First-principles data

harmonic transition-state theory on r²SCAN+rVV10//rev-vdW-DF2 run on the reaction RuF5* → RuF4* + F* on Ru(0001) (remark: the same calculation in rev-vdW-DF2 missed its lab check on barriers) finished: log10 of the forward rate constant in s⁻¹ (200 °C) = 9.1, log10 of the forward rate constant in s⁻¹ (300 °C) = 9.9, log10 of the forward rate constant in s⁻¹ (400 °C) = 10.4, log10 of the backward rate constant in s⁻¹ (300 °C, per site at unit coverages) = 5.5, log10 of the reaction probability per collision from the gas (300 °C) = 0.0
harmonic transition-state theory on optB88-vdW//rev-vdW-DF2 run on CF2C(O)CHC(CF3)O* → CF2C(O)CHC(CF2)O* + F* on Cu(111) (remark: the same calculation in rev-vdW-DF2 missed its lab check on barriers) finished: log10 of the forward rate constant in s⁻¹ (200 °C) = 4.8, log10 of the forward rate constant in s⁻¹ (300 °C) = 6.2, log10 of the forward rate constant in s⁻¹ (400 °C) = 7.3, log10 of the backward rate constant in s⁻¹ (300 °C, per site at unit coverages) = 8.1
harmonic transition-state theory on optB88-vdW//rev-vdW-DF2 run on step WO2Cl2* + H* → WO2Cl* + HCl* on the Si-terminated (112) facet of the tetragonal phase of WSi2 (remark: the same calculation in rev-vdW-DF2 missed its lab check on barriers) finished: log10 of the forward rate constant in s⁻¹ (200 °C, per site at unit coverages) = -6.5, log10 of the forward rate constant in s⁻¹ (300 °C, per site at unit coverages) = -3.1, log10 of the forward rate constant in s⁻¹ (400 °C, per site at unit coverages) = -0.7, log10 of the backward rate constant in s⁻¹ (300 °C, per site at unit coverages) = 4.8
harmonic transition-state theory on RPBE//rev-vdW-DF2 run on reaction Mo((CH3)3CN)(N(CH3)2)2* → Mo((CH3)3CN)(N(CH3)2)* + N(CH3)2* on Si-terminated tetragonal MoSi2(112) (remark: the barrier may be too low, as DFT didn't follow the whole path) finished: log10 of the forward rate constant in s⁻¹ (200 °C) = 12.4, log10 of the forward rate constant in s⁻¹ (300 °C) = 12.6, log10 of the forward rate constant in s⁻¹ (400 °C) = 12.7, log10 of the backward rate constant in s⁻¹ (300 °C, per site at unit coverages) = 3.0
harmonic transition-state theory on RPBE//rev-vdW-DF2 run on reaction Ti(N(CH3)2)3(Cp)* + H* → Ti(N(CH3)2)2(Cp)* + HN(CH3)2* on Si-terminated C54-TiSi2(111) (remark: the saddle is only one stage's, and another may be higher; DFT didn't follow the whole path) finished: log10 of the forward rate constant in s⁻¹ (200 °C, per site at unit coverages) = 8.7, log10 of the forward rate constant in s⁻¹ (300 °C, per site at unit coverages) = 9.6, log10 of the forward rate constant in s⁻¹ (400 °C, per site at unit coverages) = 10.3, log10 of the backward rate constant in s⁻¹ (300 °C, per site at unit coverages) = 8.4
harmonic transition-state theory on rev-vdW-DF2 run on reaction Ni(CH3N(CH3)CH2C(CH3)O)(dmap)* → Ni(dmap)* + CH3N(CH3)CH2C(CH3)O* on Si-terminated NiSi2(111), dmap: 1-dimethylamino-2-propoxide (remark: this method missed its lab check on barriers) finished: log10 of the forward rate constant in s⁻¹ (200 °C) = 9.0, log10 of the forward rate constant in s⁻¹ (300 °C) = 9.7, log10 of the forward rate constant in s⁻¹ (400 °C) = 10.2, log10 of the backward rate constant in s⁻¹ (300 °C, per site at unit coverages) = -1.3
harmonic transition-state theory on rev-vdW-DF2 run on bond cleavage in Mo(NH3)(CO)* yielding Mo(NH2)(CO)* and H* on the Mo/N-terminated (001) facet of β-phase Mo2N (remark: this method missed its lab check on barriers) finished: log10 of the forward rate constant in s⁻¹ (200 °C) = 4.1, log10 of the forward rate constant in s⁻¹ (300 °C) = 5.4, log10 of the forward rate constant in s⁻¹ (400 °C) = 6.4, log10 of the backward rate constant in s⁻¹ (300 °C, per site at unit coverages) = -2.3
harmonic transition-state theory on optB88-vdW//rev-vdW-DF2 run on SiCl2N(CH3)2* → SiClN(CH3)2* + Cl* on the Si-terminated TaSi2(10-12) surface (remark: the same calculation in rev-vdW-DF2 missed its lab check on barriers; the barrier may be far too high, as the path may not begin at the reactant's lowest pose) finished: log10 of the forward rate constant in s⁻¹ (200 °C) = 5.5, log10 of the forward rate constant in s⁻¹ (300 °C) = 6.9, log10 of the forward rate constant in s⁻¹ (400 °C) = 7.8, log10 of the backward rate constant in s⁻¹ (300 °C, per site at unit coverages) = 6.0
harmonic transition-state theory on rev-vdW-DF2 run on the reaction MoO2Br2* → MoO2Br* + Br* on Mo(111) (remark: this method missed its lab check on barriers; the barrier may be too low, as DFT didn't follow the whole path; it probably has a faster way to split) finished: log10 of the forward rate constant in s⁻¹ (200 °C) = 11.7, log10 of the forward rate constant in s⁻¹ (300 °C) = 11.8, log10 of the forward rate constant in s⁻¹ (400 °C) = 11.9, log10 of the backward rate constant in s⁻¹ (300 °C, per site at unit coverages) = 6.3, log10 of the reaction probability per collision from the gas (300 °C) = 0.0
harmonic transition-state theory on RPBE//rev-vdW-DF2 run on reaction Ir(MeCp)(chd)* → Ir(chd)* + (MeCp)* on Ir(111) precovered with 3.7 NH per nm², 1.61 nm² cell, chd: 1,3-cyclohexadiene (remark: the search may have missed a lower arrangement of the layer; DFT didn't follow the whole path; may be too fast, as any rise to the separated fragments isn't counted; the reactant is unbound in this method, so this means little) finished: log10 of the forward rate constant in s⁻¹ (200 °C) = -4.7, log10 of the forward rate constant in s⁻¹ (300 °C) = -1.6, log10 of the forward rate constant in s⁻¹ (400 °C) = 0.5
harmonic transition-state theory on rev-vdW-DF2 run on the reaction COH* → OH* + C* on Sc/Si-terminated ScSi(010) (axes c < a < b) (remark: this method missed its lab check on barriers; the program warned about an electronic state; no saddle, as the path falls straight to the products) finished: log10 of the forward rate constant in s⁻¹ (200 °C) = 12.4, log10 of the forward rate constant in s⁻¹ (300 °C) = 12.4, log10 of the forward rate constant in s⁻¹ (400 °C) = 12.4
harmonic transition-state theory on r²SCAN+rVV10//rev-vdW-DF2 run on CH3NCH2* dissociation to CH3NCH* + H* on Si-terminated RhSi(011), a MnP-type structure indexed with b < a < c (remark: the same calculation in rev-vdW-DF2 missed its lab check on barriers) finished: log10 of the forward rate constant in s⁻¹ (200 °C) = 7.2, log10 of the forward rate constant in s⁻¹ (300 °C) = 8.1, log10 of the forward rate constant in s⁻¹ (400 °C) = 8.7, log10 of the backward rate constant in s⁻¹ (300 °C, per site at unit coverages) = 7.2, log10 of the reaction probability per collision from the gas (300 °C) = 0.0
harmonic transition-state theory on r²SCAN+rVV10//rev-vdW-DF2 run on reaction Ru(acac)2(CO)2* → Ru(CH3C(O)CC(CH3)O)(acac)(CO)2* + H* on Al-terminated RuAl(100) precovered with 1.9 acac per nm², 1.61 nm² cell, acac: acetylacetonate (remark: the same calculation in rev-vdW-DF2 missed its lab check on clean surfaces' barriers; the barrier may be too high, as the path starts above the reactants' lowest state; may be too fast, as any rise to the separated fragments isn't counted) finished: log10 of the forward rate constant in s⁻¹ (200 °C) = 4.1, log10 of the forward rate constant in s⁻¹ (300 °C) = 5.5, log10 of the forward rate constant in s⁻¹ (400 °C) = 6.5
harmonic transition-state theory on r²SCAN+rVV10//rev-vdW-DF2 run on CHCHCHCO* → CCHCHCO* + H* on Rh(111) (remark: the same calculation in rev-vdW-DF2 missed its lab check on barriers; the slab's lower magnetic state isn't used) finished: log10 of the forward rate constant in s⁻¹ (200 °C) = 11.1, log10 of the forward rate constant in s⁻¹ (300 °C) = 11.5, log10 of the forward rate constant in s⁻¹ (400 °C) = 11.8, log10 of the backward rate constant in s⁻¹ (300 °C, per site at unit coverages) = 7.6
harmonic transition-state theory on r²SCAN+rVV10//rev-vdW-DF2 run on Al(CH3CH(CH2)CH3)(CH3)(ad) dissociation to Al(CH3)(ad) + CH3CH(CH2)CH3(ad) over Al3Ti(110) (Al termination) (remark: the same calculation in rev-vdW-DF2 missed its lab check on barriers; no saddle, as the path falls straight to the products) finished: log10 of the forward rate constant in s⁻¹ (200 °C) = 12.9, log10 of the forward rate constant in s⁻¹ (300 °C) = 12.8, log10 of the forward rate constant in s⁻¹ (400 °C) = 12.8, log10 of the backward rate constant in s⁻¹ (300 °C, per site at unit coverages) = 12.2
harmonic transition-state theory on rev-vdW-DF2 run on bond scission of adsorbed SiICH3 that gives CH3* and SiI* on the Si-terminated (110) surface of Mo3Si (remark: this method missed its lab check on barriers) finished: log10 of the forward rate constant in s⁻¹ (200 °C) = -1.7, log10 of the forward rate constant in s⁻¹ (300 °C) = 0.8, log10 of the forward rate constant in s⁻¹ (400 °C) = 2.6, log10 of the backward rate constant in s⁻¹ (300 °C, per site at unit coverages) = 3.6
harmonic transition-state theory on RPBE//rev-vdW-DF2 run on reaction of adsorbed WCl6 with adsorbed SiH3 to form adsorbed WCl5 and SiH3Cl on W(110) (remark: close to its periodic image, so may depend on the cell's size; only an estimate, as no saddle converged; further bonds break past the saddle) finished: log10 of the forward rate constant in s⁻¹ (200 °C, per site at unit coverages) = 6.1, log10 of the forward rate constant in s⁻¹ (300 °C, per site at unit coverages) = 7.3, log10 of the forward rate constant in s⁻¹ (400 °C, per site at unit coverages) = 8.1, log10 of the backward rate constant in s⁻¹ (300 °C, per site at unit coverages) = -15.5
harmonic transition-state theory on RPBE//rev-vdW-DF2 run on the reaction CHNH2* → NH2* + CH* on Ru/Si-terminated CsCl-type RuSi(110) finished: log10 of the forward rate constant in s⁻¹ (200 °C) = -3.8, log10 of the forward rate constant in s⁻¹ (300 °C) = -1.0, log10 of the forward rate constant in s⁻¹ (400 °C) = 0.9, log10 of the backward rate constant in s⁻¹ (300 °C, per site at unit coverages) = 2.6
harmonic transition-state theory on r²SCAN+rVV10//rev-vdW-DF2 run on the reaction H2O2* + Cl* → OOH* + HCl* on Ni(111) (remark: the same calculation in rev-vdW-DF2 missed its lab check on barriers; only an estimate, as no saddle converged; a reactant or product has no intact minimum) finished: log10 of the forward rate constant in s⁻¹ (200 °C, per site at unit coverages) = 3.3, log10 of the forward rate constant in s⁻¹ (300 °C, per site at unit coverages) = 4.9, log10 of the forward rate constant in s⁻¹ (400 °C, per site at unit coverages) = 6.0
harmonic transition-state theory on r²SCAN+rVV10//rev-vdW-DF2 run on the reaction CH2NH2* → CHNH2* + H* on N-terminated ε-TaN(10-11) (remark: the same calculation in rev-vdW-DF2 missed its lab check on barriers) finished: log10 of the forward rate constant in s⁻¹ (200 °C) = 4.9, log10 of the forward rate constant in s⁻¹ (300 °C) = 6.3, log10 of the forward rate constant in s⁻¹ (400 °C) = 7.2, log10 of the backward rate constant in s⁻¹ (300 °C, per site at unit coverages) = 0.6
harmonic transition-state theory on optB88-vdW//rev-vdW-DF2 run on decomposition SiCl2F2* → SiClF2* + Cl* over Si-terminated PtSi(011), indexed with b < a < c (remark: the same calculation in rev-vdW-DF2 missed its lab check on barriers) finished: log10 of the forward rate constant in s⁻¹ (200 °C) = 7.0, log10 of the forward rate constant in s⁻¹ (300 °C) = 7.9, log10 of the forward rate constant in s⁻¹ (400 °C) = 8.5, log10 of the backward rate constant in s⁻¹ (300 °C, per site at unit coverages) = -3.1, log10 of the reaction probability per collision from the gas (300 °C) = -4.7
harmonic transition-state theory on RPBE//rev-vdW-DF2 run on CH2OH* → HCHO* + H* on Co(0001) finished: log10 of the forward rate constant in s⁻¹ (200 °C) = 7.3, log10 of the forward rate constant in s⁻¹ (300 °C) = 8.3, log10 of the forward rate constant in s⁻¹ (400 °C) = 9.1, log10 of the backward rate constant in s⁻¹ (300 °C, per site at unit coverages) = 4.4
harmonic transition-state theory on r²SCAN+rVV10//rev-vdW-DF2 run on reaction Ti(cyclo[CCHCHCHCH])(CH3)2(Cp)* → Ti(CH3)2(Cp)* + cyclo[CCHCHCHCH]* on N/Ti-terminated TiN(100) (remark: the same calculation in rev-vdW-DF2 missed its lab check on barriers; only an estimate, as no saddle converged) finished: log10 of the forward rate constant in s⁻¹ (200 °C) = 6.9, log10 of the forward rate constant in s⁻¹ (300 °C) = 8.1, log10 of the forward rate constant in s⁻¹ (400 °C) = 8.9
harmonic transition-state theory on optB88-vdW//rev-vdW-DF2 run on dissociation step *CCCC → *CCC + *C on the (110) facet of IrAl terminated by both Al and Ir (remark: the same calculation in rev-vdW-DF2 missed its lab check on barriers) finished: log10 of the forward rate constant in s⁻¹ (200 °C) = -11.4, log10 of the forward rate constant in s⁻¹ (300 °C) = -7.1, log10 of the forward rate constant in s⁻¹ (400 °C) = -4.1, log10 of the backward rate constant in s⁻¹ (300 °C, per site at unit coverages) = -0.3